{"compound": "orthorhombic CoZr₂", "space_group": "Immm, no. 71", "method": "DFT (r2SCAN)", "⟨ε_2^inter⟩ (800–2500 nm)": 40}
{"compound": "tetragonal GaIr₄La₂Ge₃", "space_group": "P-4m2, no. 115", "method": "DFT (r2SCAN)", "⟨ε_2^inter⟩ (800–2500 nm)": 31}
{"compound": "orthorhombic Sn₆RhLa₂", "space_group": "Amm2, no. 38", "method": "DFT (r2SCAN)", "⟨ε_2^inter⟩ (800–2500 nm)": 34}
{"compound": "MgPt6Al", "space_group": "P4/mmm", "method": "DFT (r2SCAN)", "⟨ε_2^inter⟩ (800–2500 nm)": 31}